Simulation summary

Calculations on Si7C6Ge [R3m] (1 GPa) with rev-vdW-DF2 yield an average volume per atom of 11.9 Å3/atom.
Calculations on Nb4CP3 [Pmmm] (at 15 GPa) with PBEsol yield an average volume per atom of 13.8 Å3/atom.
Calculations on MgGeSi2N4 [I-4] with PET-OMat-S (machine-learned potential) yield an average volume per atom of 11.7 Å3/atom.
With LDA, we obtain for CdPbSSe [P-6m2] (3 GPa) an average volume per atom of 28.3 Å3/atom.
With MACE-MPA-0 (machine-learned potential), we obtain for AuAg2In [P-6m2] an average volume per atom of 19.6 Å3/atom.
With PBE+D3(BJ), we obtain for MoSSe [P-6m2] ((0001) in-plane biaxial strain of -0.8%) an average volume per atom of 18.2 Å3/atom.
Calculations on Mo2SSe3 [P3m1] with vdW-DF-cx yield an average volume per atom of 19.8 Å3/atom.
With PBE, we obtain for Bi2NbTa [Imm2] an average volume per atom of 23.7 Å3/atom.